DFT results

KCmMo2O8 (space group I-4) was studied in r²SCAN, where its minimum Mo–O interatomic distance equals 1.77 Å, its closest curium–oxygen separation equals 2.47 Å and its minimum K–O interatomic distance equals 2.64 Å.
CrPd$_7$Cu$_4$ (space group C2/m, No. 12) was studied in r²SCAN, where its nearest-neighbour spacing d(Cu–Cu) equals 2.51 Å, its minimum Cr–Pd interatomic distance equals 2.53 Å and its minimum Pd–Cu interatomic distance equals 2.53 Å.